Computed values

As1 Ca6 P1 Sb2 [P21/c, #14], Sb on the P site, in the growth that favours it most; r²SCAN+rVV10 with HSE06 band edges; formation energy with Fermi level in mid gap 0.82 eV
LaAl3O6 [C2/c]; r2SCAN; energy above hull 103 meV/atom; cohesive energy 6.53 eV/atom; density 4.02 g/cm³
InAs1−xSbx (x = 0.622) [F-43m, #216], random solid solution; HSE06; calculated band gap with spin-orbit coupling 0.05 eV; calculated gap bowing 0.65 eV
vacancy-ordered double perovskite rubidium hexachloropalladate(111) surface, terminated by RbCl3 over Pd; r²SCAN+rVV10; surface energy 0.19 J/m²
MoSi2O6 [C2/c], (100) surface, ending in 2 O over Si, from the bulk band edges; r²SCAN+U; electron affinity 4.76 eV
YCuS2 [Pnma], interstitial H; r²SCAN with HSE06 band edges; transition level above valence band (+1/-1) 1.64 eV; transition level below conduction band (+1/-1) 1.03 eV
Fe7Co [Im-3m], (211) surface, ending in 4 Fe over Fe3Co; r2SCAN; work function 4.01 eV
monoclinic HfO2 [P21/c], La on Hf's site next to Sr on Hf's site; HSE06; net spin moment (charge -3) 0 μB
Bi3 Sc4 Te1(201) surface [Cmmm, #65], terminated by Bi3 Sc4 Te1 over Bi3 Sc4 Te1; r²SCAN+rVV10; tensile surface stress averaged over directions 1.5 N/m
insoluble anhydrite (calcium sulphate), C atom occupying an O lattice site, site 8f at 0 0.2 0.58; r²SCAN with HSE06 band edges; emission width at 300 K (electron capture at charge +1) 0.80 eV
Ir1 Mo1 O6 [P21/c, #14], (Ir_Mo + Mo_Ir) defect complex, charge: 0; r2SCAN; energy to exchange two nearby atoms 0.13 eV
Sb1 Sc1 Se3 [R3m, #160], interstitial Se, in the growth that favours it most; r²SCAN+rVV10 with HSE06 band edges (remark: further charges may be stable); formation energy with Fermi level at valence band top (charge 0) 1.69 eV; formation energy with Fermi level at valence band top (charge -2) 2.42 eV
Bi1 Si1 Te3 [P-31m, #162], Se atom occupying a Te lattice site; r²SCAN+rVV10 with HSE06 band edges; emission width at 300 K (hole capture at charge -2) 0.31 eV
Bi7 C12 La21 Mn8(111) surface [Fm-3m, #225], terminated by Mn over 3 C; r2SCAN; work function 2.92 eV
vanadium diselenide (VSe2) [R3m, #160]; r²SCAN+rVV10; layer thickness between outermost nuclei 3.16 Å; layer strain when freed 0.0 %; layer spacing in the crystal 6.39 Å; shortest contact between layers 3.76 Å
Ba4GeAs2P2 [P-43n], random alloy; r²SCAN+rVV10; volume 32.3 Å³ per atom
quartz (silicon dioxide) [P3221, #154], As atom occupying a Si lattice site complexed with a Si vacancy; PBE0 (remark: As_Si–v_Si(-5) can rearrange into a lower defect; the host may rearrange around As_Si–v_Si(-5); As_Si–v_Si(-5) may not be converged; v_Si(-4) may not be converged); binding energy (positive if they attract) (As_Si(-1) + v_Si(-4) → As_Si–v_Si(-5)) -0.90 eV
C1 N4 Si2 [Aea2, #41], Ru atom occupying a C lattice site; r²SCAN with HSE06 band edges; transition level above valence band (-1/-2) 4.36 eV; transition level below conduction band (-1/-2) 1.41 eV; transition level above valence band (-2/-3) 4.97 eV; transition level below conduction band (-2/-3) 0.80 eV; transition level above valence band (-3/-4) 5.46 eV; transition level below conduction band (-3/-4) 0.31 eV
A15 Mo3Ge [Pm-3n], dilute As solute; r2SCAN (remark: it replaces Ge; with a chemical potential of -0.62 eV for the replaced atom); heat of solution from its element -0.14 eV
La1 Mg1 Pd1(10-10) surface [P-62m, #189], terminated by La over Pd; r2SCAN; work function 2.70 eV
antiperovskite La3InC(110) surface, terminated by half a layer of La over LaInC; r2SCAN; work function 2.08 eV
ZnInGaO4 [R3m], Hf on In's site; HSE06 (remark: further charges may be stable); transition level above valence band (+1/0) 3.00 eV; transition level below conduction band (+1/0) 0.03 eV
monoclinic zirconium dioxide [P21/c, #14], N atom occupying an O lattice site complexed with an O vacancy; r2SCAN; binding energy (positive if they attract) (N_O(+2) + v_O(+2) → N_O–v_O(+4)) -0.29 eV; binding energy (positive if they attract) (N_O(-1) + v_O(+2) → N_O–v_O(+1)) 0.81 eV; binding energy (positive if they attract) (N_O(-1) + v_O(+1) → N_O–v_O(0)) 0.47 eV; binding energy (positive if they attract) (N_O(-1) + v_O(0) → N_O–v_O(-1)) 0.14 eV
thortveitite-type Mn2P2O7 [C2/m], (110) surface, ending in 2 O over Mn, from the bulk band edges; HSE06; ionization potential 7.03 eV
As2 Mg2 Zn1(10-10) surface [P3m1, #156], terminated by half a layer of Mg over MgAs, from the bulk band edges; r2SCAN; electron affinity 2.53 eV
Au1 Cu1 S3 Se1(10-2) surface [P21/m, #11], terminated by half a layer of Se2S4 over S, from the bulk band edges; r2SCAN; electron affinity 5.14 eV
Cr2 Pd1 Te4 [Fd-3m, #227], neutral Te vacancy, Te-rich; r²SCAN+rVV10; formation energy 2.67 eV
sapphire (aluminum oxide), Si atom occupying an Al lattice site complexed with H in an interstitial position; HSE06 (remark: Si_Al–H_i(-2) has rearranged away from the named sites); binding energy (positive if they attract) (Si_Al(-1) + H_i(-1) → Si_Al–H_i(-2)) 1.54 eV
C12H8Cl2FeN4 [P21/c], (010) surface, ending in N over H, CH, N and C, from the bulk band edges; HSE06; ionization potential 5.95 eV
C15 HfFe2(100) surface [Fd-3m, #227], terminated by half a layer of Hf over 2 Fe; r2SCAN; work function 3.85 eV
scheelite strontium tungstate [I41/a, #88], F atom occupying an O lattice site; r²SCAN with HSE06 band edges; emission width at 300 K (hole capture at charge 0) 0.70 eV
vanadium(V) oxide (V2O5) [Pnma, #62], neutral O vacancy, site 4c at 0.29 0.25 0.88, O-rich; r²SCAN+rVV10; unrelaxed formation energy 3.79 eV; change of net moment 2 μB